Calculated properties

compound & symmetry & theory & shear modulus [GPa] & Young's modulus E [GPa] & Poisson's ratio (μ) & theoretical density [g/cm3] & bulk modulus −V(∂P/∂V) [GPa] & A^U & measured \\
\hline
Tb4Rh7Sb6 & Im-3m & DFT (r2SCAN) & 60.2 & 157 & 0.30 & 10.3 & 132 & 0.10 & - \\
Ru$_3$Ti$_2$Sc & #123 & DFT (r2SCAN) & 96.6 & 250 & 0.29 & 8.18 & 200 & 0.44 & - \\
Rh$_5$GeB$_2$ & #71 & DFT (r2SCAN) & 72.2 & 196 & 0.36 & 10.2 & 231 & 2.7 & - \\
KCdO$_3$C$_3$N$_3$ & #62 & DFT (r2SCAN) & 6.7 & 18.6 & 0.39 & 2.73 & 27.6 & 3.8 & density = 2.65 g/cm³ \\